First-principles data

## non-crystalline SiO2 with 4.1 surface OH groups per square nanometer, reaction O-H* + RuO4 → O-RuO3(OH)* at a full inhibitor layer of butyl(dimethylamino)dimethylsilane (bound by SiMe2(nBu)(NMe2) + H* → SiC6H15* + C2H7N; 2.1 per nm²), simulation cell cross-section 1.45 nm²
r2SCAN+rVV10 results
remark: one patch of a glass that a learned potential made; the slab has a lower form
reacting H-O distance at the transition state (shorter of two): 1.07 Å
longer reacting H-O distance at the transition state: 1.43 Å
transition-state Ru–O distance (reacting atoms): 2.33 Å

## Cu(111) (clean surface), reaction [C4H9O3P]H* + RuO4 → [C4H9O3P]RuO3(OH)* at a full inhibitor layer of butylphosphonic acid (bound by BuPO3H2 → PC4H10O3* + ½ H2; 5.4 per nm²), less one molecule per cell,, simulation cell cross-section 1.48 nm²
r2SCAN+rVV10 results
remark: its electronic state is in doubt; the reference layer relaxed to a lower form
reacting H-O distance at the transition state (shorter of two): 0.97 Å
longer reacting H-O distance at the transition state: 2.37 Å
transition-state Ru–O distance (reacting atoms): 2.79 Å

## amorphous Si3N4 surface with 4.3 NH2 nm⁻² and 4.3 NH nm⁻², reaction [C6H4S]H* + RuO4 → [C6H4S]ORuO2(OH)* at a full inhibitor layer of benzenethiol (bound by PhSH + NH2* → C6H5S* + NH3; 3.4 per nm²), simulation cell cross-section 1.16 nm²
r2SCAN+rVV10 results
remark: one patch of a glass that a learned potential made; the slab has a lower form
transition-state H–O distance (reacting atoms): 1.56 Å
transition-state C–O distance (reacting atoms): 1.80 Å
transition-state C–H distance (reacting atoms): 1.16 Å

## non-crystalline HfO2 with 6.7 surface OH groups per square nanometer, reaction O-H* + Hf(OtBu)4 → O-Hf(OtBu)3* + tBuOH (Hf(OtBu)4 = tetrakis(tert-butoxo)hafnium) at a full inhibitor layer of aniline (bound by aniline + OH* → C6H6N* + H2O; 4.2 per nm²), simulation cell cross-section 1.19 nm²
r2SCAN+rVV10 results
remark: a surface atom is drawn up, over an unknown barrier; an unconfirmed saddle; one patch of a glass that a learned potential made
reacting H-O distance at the transition state (shorter of two): 1.20 Å
longer reacting H-O distance at the transition state: 1.24 Å
reacting Hf-O distance at the transition state (shorter of two): 2.10 Å
longer reacting Hf-O distance at the transition state: 2.49 Å